{"compound": "tetragonal HfZr2N3", "space_group": "I4/mmm", "system": "under biaxial strain of +2% in the (100) plane, other dimensions fixed", "method": "PET-MAD-S 1.6 (machine-learned potential)", "ΔE vs. the undeformed cell [meV/atom]": 14.38, "direction-averaged in-plane stress σ_ip (positive for tension) [GPa]": 9.203}